DFT results

crystal, symmetry, system, method, remark, result
elementary step RhH(PF₃)₄* → RhH(PF₃)₃* + PF₃* on Rh(111) at an H precoverage of 7.6 nm⁻², -, cell cross-section 1.57 nm^2, rev-vdW-DF2, -, length of the breaking Rh-P bond in the transition state 2.66 Å; magnitude of the TS imaginary frequency with the slab atoms held fixed 54 cm⁻¹; total net Bader charge of the adsorbed species in the TS geometry -0.40 e; ZPVE correction to the forward barrier height 0.00 eV
CH₃CCC* → CH₂CCC* + H* on Co/Si-terminated CoSi₂(110), -, -, optB88-vdW//rev-vdW-DF2, not checked against measurements, ΔrE for separately adsorbed species 0.40 eV
zinc blende GaSb, -, "Niᵢ, optimal growth conditions for doping, Ni at -0.53 eV on a chemical-potential scale where the pure element is 0", r²SCAN+rVV10 with HSE06 band edges, an unsure finite-size correction; a lower state may be missing; the defect may not keep this charge in a larger cell; not checked against measurements, "E_f(q = +2, EF = E_VBM) 2.18 eV"
Fe on Ga's site with added H near the interface of Si3N4 on the polar faces of GaN, -, "3.2 Å inside GaN from interface 1, Si₃N₄/GaN on the (0001) Ga face", TASK, one site in one model; one charge is only metastable; its depth differs with its charge; not checked against measurements, "ε(0/-1) − E_VBM, GaN 3.53 eV"
rutile TiO2, P42/mnm, "Hg on Ti's site, net spin 1 μB at charge -1 and 0 μB at charge -2", HISS, one charge is never the lowest (negative U); depends on the cell's size; such values missed their lab check, classical (Franck-Condon) emission energy for radiative electron capture at charge -1 1.93 eV; vertical photoionisation energy for electron release from charge state -2 4.00 eV
(101) α-cristobalite SiO₂ bearing 4.9 NH₂ groups per nm², -, "etch step (*O)2SiF2 + HF(g) + HF(g) → (*O)SiF3 + *OH + HF(g) (HF breaking the Si-O back bond, with a second HF as the proton's relay; once the site has reacted with 1 HF), supercell cross-section 1.63 nm²", transition-state theory on HSE06-D3(BJ)//r²SCAN+rVV10, "r2SCAN+rVV10 missed its lab check on barriers; a higher saddle may lie on the way; the surface is metastable, as it has a lower form", log10(k/s⁻¹) for barrier crossing from the adsorbed state at 25 °C -12.3; log10(k/s⁻¹) for barrier crossing from the adsorbed state at 250 °C -1.9; log10(k/s⁻¹) for barrier crossing from the adsorbed state at 600 °C 3.7
Pt(CH₂CHCH₂)₂ adsorbed on Si-terminated PtSi(011) (axes b < a < c) precovered with 5.7 I per nm², -, cell cross-section 1.58 nm^2, RPBE//rev-vdW-DF2, "a rough estimate, and no saddle", "barrier to passage of the molecule through the surface layer, measured from the gas phase 2.94 eV"
3C-GaP, -, "(Zn_{Ga} + Zn_{Ga}) complex, charge -1, spin 1/2, about C2v symmetry, nucleus: Ga with 4 P at 2.32 to 2.37 Å, 2.32 Å from the atom with the most spin, mean of 2 alike", PBEsol on HSE06 geometries, probably depends on the cell's size; the isotropic part lacks core polarization, isotropic hyperfine parameter a(⁶⁹Ga) -19.7 MHz; axial hyperfine coupling constant b of ⁶⁹Ga (with A∥ = a + 2b) -0.71 MHz
reaction HCl* → Cl* + H* on Ni-terminated δ-Ni2Si(100) (axes b < a < c) precovered with 5.7 Cl per nm², -, cell cross-section 1.05 nm^2, RPBE//rev-vdW-DF2, an adsorbed state may be short-lived, activation barrier relative to the adsorbed reactant 0.38 eV
H-decorated V_O near the interface between the (001) face of monoclinic HfO₂ and amorphous SiO₂, -, "0.7 Å inside the m-HfO₂ layer, measured from interface 1", HSE06, one site in one model; the passivant doesn't stay bonded at the defect; its depth differs with its charge, "total spin moment in charge state +2 1 μ_B; nearest-neighbour distance of the H atom (H–O), q = +2 0.968 Å; intrinsic atomic orbital (IAO) partial charge of H in charge state +2 0.43 e; maximum Hirshfeld spin moment on a single atom (Hf), charge state +2 0.36 μ_B"
polar Pca2₁ orthorhombic ZrO₂, -, "(101) film at -3% in-plane biaxial strain, single-domain switching, cross-plane oxygen motion through Pbcm", r²SCAN+rVV10, -, average displacement of the anions with respect to the cations 0.645 Å; effective charge per anion over the polarisation reversal path -2.01 e
ZrC, Fm3̄m, "under uniaxial tension along [111], all other stress components relaxed", r²SCAN, -, smallest Christoffel matrix eigenvalue ρv² over all directions at 12.5% tensile strain 75.3 GPa; smallest Christoffel matrix eigenvalue ρv² over all directions at 15% tensile strain 53.1 GPa